First-principles data

Task: estimate the GAM result for a neutral Pd vacancy (next to 3 Mg, 6 Pd, 4 Sc and 1 Sn) in MgSc2Pd4Sn (R-3m) (32-atom cell, from the pure elements) (remark: doubtful: it includes the strain energy of another functional's geometry).
Answer: E_form 2.64 eV

Q: What does DFT-r2SCAN give for a neutral Ca vacancy (VCa) in CaNi₄Sb₂ (P4₂/mnm, no. 136) (28-atom supercell, elemental reference states)?
A: The E_form is 2.16 eV.

Task: estimate the DFT-PBEsol result for a neutral Pd vacancy (VPd) (site 4 of 5) in Sc₃Pd₁₂Sn (P4/mmm, no. 123) (32-atom supercell, elemental reference states).
Answer: E_form 1.83 eV

Task: estimate the DFT-PBEsol result for neutral H at an interstitial site (Hᵢ) in CaAu₂Ge₂ (I4/mmm, no. 139) (25-atom supercell, elemental reference states).
Answer: E_form 0.57 eV

Q: What does DFT-PBEsol give for a neutral Cd vacancy (VCd) (site 4 of 6) in Cd₆HgS₆Se (R3m, no. 160) (42-atom supercell, elemental reference states)?
A: The E_form is 4.01 eV.

Q: What does r2SCAN+SOC give for a neutral In vacancy (VIn) in InAlPSb (P3m1, no. 156) (36-atom supercell, elemental reference states) (remark: doubtful: it includes the strain energy of another functional's geometry)?
A: The E_form is 1.01 eV.

Task: estimate the DFT-HSE06 result for neutral Pd on the Mo site (PdMo) in Mg₂MoPd₉ (P4/mmm, no. 123) (48-atom supercell, elemental reference states) (remark: doubtful: it includes the strain energy of another functional's geometry).
Answer: E_form 0.09 eV

Task: estimate the DFT-r2SCAN result for neutral H at an interstitial site (Hᵢ) in ZrFe (Pm3̄m, no. 221) (in the zirconium-rich limit, using a cell of 32 atoms) (remark: doubtful: the cells may be in different spin or electronic states, so their differences needn't come from the stated change).
Answer: E_form -1.17 eV

Q: What does DFT-HSE06 give for the neutral Co self-interstitial (Coᵢ) in FeCoNi₄S₈ (I4̄m2, no. 119) (28-atom supercell, elemental reference states) (remark: doubtful: it includes the strain energy of another functional's geometry)?
A: The E_form is 0.70 eV.

Q: What does DFT-PBEsol give for a neutral Sn vacancy (VSn) (site 3 of 3) in Sr₂MgGa₃Sn₄ (C222, no. 21) (30-atom supercell, elemental reference states)?
A: The E_form is 0.52 eV.

Q: What does BEEF-vdW give for a neutral In vacancy (VIn) (site 2 of 3) in CoIn₆ (P4/mmm, no. 123) (in the indium-rich limit, using a cell of 28 atoms) (remark: doubtful: it includes the strain energy of another functional's geometry)?
A: The E_form is -0.08 eV.

Q: What does optB88-vdW give for a neutral Nb vacancy (VNb) (site 3 of 5) in Nb₁₄WZn (P4/mmm, no. 123) (32-atom supercell, elemental reference states) (remark: doubtful: it includes the strain energy of another functional's geometry)?
A: The E_form is 2.07 eV.

Task: estimate the DFT-r2SCAN result for a neutral Ni vacancy (Vac_Ni) in V₂FeNiSn₂ (I4̄2d, no. 122) (24-atom supercell, elemental reference states) (remark: doubtful: it includes the strain energy of another functional's geometry).
Answer: E_form 1.95 eV

Task: estimate the r2SCAN+D3(BJ) result for a neutral Li vacancy in Li6PO5Cl (F-43m) (52-atom cell, from the pure elements).
Answer: E_form 4.88 eV

Task: estimate the r2SCAN-L result for a neutral Al vacancy in Hf2IrAl3 (P63/mmc) (36-atom cell, from the pure elements) (remark: doubtful: it includes the strain energy of another functional's geometry).
Answer: E_form 2.57 eV

Task: estimate the DFT-r2SCAN result for a neutral Fe vacancy (VFe) (site 2 of 2) in HfFe₆Zn₆ (C2/m, no. 12) (26-atom supercell, elemental reference states).
Answer: E_form 1.27 eV

Task: estimate the DFT-PBEsol result for a neutral Hf vacancy (VHf) in HfTi₃C₂ (P3̄m1, no. 164) (36-atom supercell, elemental reference states).
Answer: E_form 4.94 eV

Q: What does r2SCAN+SOC give for a neutral Ta vacancy (VTa) (site 2 of 2) in Ta₃Mo (Immm, no. 71) (in the tantalum-rich limit, using a cell of 36 atoms) (remark: doubtful: it includes the strain energy of another functional's geometry)?
A: The E_form is 3.56 eV.

Q: What does DFT-r2SCAN give for a neutral Sb vacancy (next to 2 Al and 2 Ga) in GaAl3Sb4 (Amm2) (32-atom cell, from the pure elements)?
A: The E_form is 3.67 eV.

Task: estimate the DFT-PBEsol result for a neutral Pt vacancy (VPt) (next to 7 Ag and 5 Pt) in Pt₅Ag₆ (Cm, no. 8) (in the silver-rich limit, using a cell of 33 atoms).
Answer: E_form 1.52 eV

Q: What does DFT-HSE06 give for a neutral Bi-on-Ga antisite in In6GaBi (P4/mmm) (32-atom cell, from the pure elements) (remark: doubtful: it includes the strain energy of another functional's geometry)?
A: The E_form is 0.30 eV.

Q: What does PET-OMat-S (machine-learned potential) give for a neutral Ru-on-Y antisite (8-fold site) in Y3Ru2Ni (P4/mmm) (24-atom cell, from the pure elements) (remark: doubtful: a label or description may not fit the structure that was computed)?
A: The E_form is 2.04 eV.

Task: estimate the DFT-r2SCAN result for a neutral Ca vacancy (VCa) in Ca₂LaAl₉ (C2/m, no. 12) (36-atom supercell, elemental reference states).
Answer: E_form 2.16 eV

Q: What does BEEF-vdW give for a neutral Mo vacancy (VMo) in MoCr₄ (I4/m, no. 87) (in the molybdenum-rich limit, using a cell of 25 atoms) (remark: doubtful: it includes the strain energy of another functional's geometry)?
A: The E_form is 2.67 eV.

Q: What does GAM give for a neutral Ge vacancy (VGe) in RuNiGe₄ (Fmmm, no. 69) (24-atom supercell, elemental reference states) (remark: doubtful: it includes the strain energy of another functional's geometry)?
A: The E_form is 1.89 eV.

Q: What does DFT-PBEsol give for neutral Cu at an interstitial site (Cuᵢ) in Rb₄Fe₂S₅ (P1̄, no. 2) (44-atom supercell, elemental reference states) (remark: not the ground state; doubtful)?
A: The E_form is -0.13 eV.

Task: estimate the rSCAN result for neutral Y on the Sc site (YSc) (site 2 of 2) in YSc₃Al₂N₆ (P2/m, no. 10) (24-atom supercell, elemental reference states) (remark: doubtful: it includes the strain energy of another functional's geometry).
Answer: E_form 0.60 eV

Q: What does DFT (LDA) give for neutral H at an interstitial site (Hᵢ) in Cd₄SSeTe₂ (P4̄m2, no. 115) (32-atom supercell, elemental reference states) (remark: doubtful: it includes the strain energy of another functional's geometry)?
A: The E_form is 0.86 eV.

Task: estimate the r2SCAN+SOC result for neutral Al on the La site (AlLa) in La₆Al₂O (Fm3̄m, no. 225) (36-atom supercell, elemental reference states) (remark: doubtful: it includes the strain energy of another functional's geometry).
Answer: E_form 0.50 eV

Q: What does PET-MAD-S 1.6 (machine-learned potential) give for a neutral Se vacancy (VSe) (next to 4 Pb and 2 Sn) in Pb₂SnSeTe₂ (P1, no. 1) (24-atom supercell, elemental reference states)?
A: The E_form is 2.49 eV.

Q: What does r2SCAN+rVV10+SOC give for neutral Pd on the Mo site (PdMo) (next to 1 Mo and 11 Pd) in Mo₃Pd₁₃ (Amm2, no. 38) (in the molybdenum-rich limit, using a cell of 32 atoms) (remark: doubtful: it includes the strain energy of another functional's geometry)?
A: The E_form is -0.04 eV.

Q: What does DFT-HSE06 give for a neutral Cu vacancy (site 2 of 3) in Cu6NbWTe8 (P-4m2) (32-atom cell, from the pure elements) (remark: doubtful: it includes the strain energy of another functional's geometry)?
A: The E_form is 0.06 eV.